First-principles data

Task: estimate the RPBE result for B2 TiCo(110) in No. 221 (remark: on (110), O next to Ti, H to Co and Ti).
Answer: RPBE energy barrier for H2O dissociation from the molecularly adsorbed state 0.29 eV and RPBE transition-state energy for H2O dissociation -0.307 eV

Q: What does r2SCAN give for TiVTc2 in No. 225?
A: The bulk modulus B is 243 GPa.

Task: estimate the r2SCAN result for Nb3W5(211) in No. 229.
Answer: surface energy σ 3.4 J m-2

Task: estimate the r2SCAN+rVV10 result for Bi2GeSe4 in No. 160.
Answer: volume per atom 27 Å3/atom

Q: What does r2SCAN give for Cu3HfTe4 in No. 215?
A: The volume per atom is 27 Å3/atom.

Q: What does r2SCAN, by a search for non-collinear orders give for Mn3WO6 in No. 148?
A: The net moment μ_net with unconstrained spin directions is 0.00 μB per formula unit.

Q: What does r2SCAN+U+rVV10 give for Zn2V4O9 in No. 15 (remark: the magnetic order is undecided)?
A: The net spin moment is 0.0 Bohr magnetons per atom.

Q: What does r2SCAN give for Hg2CdS3(010) in No. 9 (remark: on (010), next to Cd and S)?
A: The H2 dissociated-state energy with the fragments next to each other (r2SCAN meta-GGA) is 0.76 eV.

Task: estimate the r2SCAN result for Co2Pd in No. 139.
Answer: volumetric mass density 10.07 g/cm3, formation energy ΔE_cp relative to the most competing phases 64 meV atom⁻¹, cohesive energy E_c 4.47 eV/atom and N(E_F) 0.80 per eV per atom

Q: What does r2SCAN+rVV10 give for LiBaYO3 in No. 63?
A: The E_form is -3.1 eV/atom.

Q: What does DD-r2SCANH with spin-orbit coupling give for TeSeO4 in No. 46?
A: The smallest vertical gap relative to the band gap E_g, both from DD-r2SCANH is 0.16 eV.

Q: What does HSEsol give for Ag8In8AsTe7Se8 in No. 5?
A: The E_form is -0.4 eV/atom.